Computed values

compound	symmetry	theory	net magnetization [μB/atom]
KNaLi2Ti2Cr2Se8	C2/m, no. 12	DFT-PBEsol	0.50